{"formula": "NiOPdSe", "sg": "Cm", "xc": "GGA-PBEsol", "remark": "doubtful: it includes the strain energy of another functional's geometry", "ΔE_f [eV atom⁻¹]": -0.3}
{"formula": "Hg6S5Se", "sg": "P3m1", "xc": "PBE+rVV10L", "remark": "doubtful: it includes the strain energy of another functional's geometry", "ΔE_f [eV atom⁻¹]": -0.2}
{"formula": "Ge₄Si₄VW₃", "sg": "Imm2", "xc": "revTPSS", "ΔE_f [eV atom⁻¹]": -0.3}
{"formula": "CoNi₂RuSi₈", "sg": "P4mm", "xc": "LDA", "remark": "doubtful: it includes the strain energy of another functional's geometry", "ΔE_f [eV atom⁻¹]": -0.5}
{"formula": "Fe₃Pt₂", "sg": "I4/mmm", "xc": "GGA-PBE", "ΔE_f [eV atom⁻¹]": -0.1}
{"formula": "O₆PbSr₂Ti", "sg": "P4/mmm", "xc": "LDA", "remark": "doubtful: it includes the strain energy of another functional's geometry", "ΔE_f [eV atom⁻¹]": -2.7}
{"formula": "Cd₂PbSeTe₂", "sg": "Imm2", "xc": "PET-OMAD-S (machine-learned potential)", "ΔE_f [eV atom⁻¹]": -0.3}
{"formula": "C₃Nb₂Ta", "sg": "P3̄m1", "xc": "GGA-PBE", "remark": "doubtful: it includes the strain energy of another functional's geometry", "ΔE_f [eV atom⁻¹]": -0.6}
{"formula": "B₃N₂P", "sg": "C2/m", "xc": "LDA", "ΔE_f [eV atom⁻¹]": -0.8}
{"formula": "H₄Sn", "sg": "Cmcm", "xc": "r²SCAN+rVV10", "remark": "doubtful: it includes the strain energy of another functional's geometry", "ΔE_f [eV atom⁻¹]": 0.2}
{"formula": "BaO₆SrTi₂", "sg": "P4/mmm", "xc": "LDA", "remark": "doubtful: it includes the strain energy of another functional's geometry", "ΔE_f [eV atom⁻¹]": -3.5}
{"formula": "Cs₂PbSe₃", "sg": "Cmcm", "xc": "GGA-PBEsol", "ΔE_f [eV atom⁻¹]": -0.7}
{"formula": "MoS₈Ti₃", "sg": "P6̄m2", "xc": "LDA", "remark": "doubtful: it includes the strain energy of another functional's geometry", "ΔE_f [eV atom⁻¹]": -1.3}
{"formula": "ordered Ge₀.₇₅Si₀.₂₅O₂", "sg": "Pmm2", "xc": "r²SCAN", "ΔE_f [eV atom⁻¹]": -2.1}
{"formula": "Y4Sb2Te3", "sg": "P-43m", "xc": "revPBE", "remark": "doubtful: it includes the strain energy of another functional's geometry", "ΔE_f [eV atom⁻¹]": -0.8}
{"formula": "Pb2Hg3S5", "sg": "I-4m2", "xc": "GGA-PBEsol", "ΔE_f [eV atom⁻¹]": -0.2}
{"formula": "AgK₅S₃", "sg": "P6̄2m", "xc": "LDA", "ΔE_f [eV atom⁻¹]": -0.9}
{"formula": "ordered SnS₀.₅Se₀.₅", "sg": "Pmn2₁", "xc": "PET-MAD-S 1.6 (machine-learned potential)", "remark": "doubtful: it includes the strain energy of another functional's geometry", "ΔE_f [eV atom⁻¹]": -0.5}
{"formula": "Mg₄O₇Zn₃", "sg": "R3̄m", "case": "29% unlike-species pairs, R3̄m ordering", "xc": "MACE-MPA-0 (machine-learned potential)", "ΔE_f [eV atom⁻¹]": -2.2}
{"formula": "CaS₄Ti₂", "sg": "Imma", "xc": "LDA", "remark": "doubtful: it includes the strain energy of another functional's geometry", "ΔE_f [eV atom⁻¹]": -1.5}
{"formula": "CoGe₃Hf₃Pd₂", "sg": "Amm2", "xc": "SevenNet-0 (machine-learned potential)", "ΔE_f [eV atom⁻¹]": -0.8}
{"formula": "As₃Ga₆NP₂", "sg": "P31m", "xc": "GGA-PBE", "ΔE_f [eV atom⁻¹]": -0.3}
{"formula": "HfO₆SiZn₂", "sg": "R3", "xc": "GGA-PBEsol", "ΔE_f [eV atom⁻¹]": -2.4}
{"formula": "ordered Mg₀.₅Hg₀.₅Se", "sg": "R3̄m", "xc": "GGA-PBEsol", "ΔE_f [eV atom⁻¹]": -0.6}